First-principles data

compound  symmetry  theory  lowest optical phonon at Γ (negative if imaginary) by a learned potential [cm⁻¹]  highest phonon at Γ without the LO shift by a learned potential [cm⁻¹]  lowest phonon among the waves that double the cell (negative if imaginary) by a learned potential [cm⁻¹]  most imaginary phonon (negative, or 0 if there is none) by a learned potential [cm⁻¹]  top of the phonon spectrum by a learned potential [cm⁻¹]
MnAlSi2  Cmcm  PET-OMat, harmonic, on a structure that the potential relaxed and DFT didn't  -67  447  -65  -67  447